Simulation summary

At the r²SCAN level, maricite sodium manganese(II) phosphate (Pnma, #62) (ε$_{biax}$ = -1.5% in the (100) plane, all other strains zero) (remark: not the ground state) shows a total magnetic moment per atom of 0.7 μB per atom.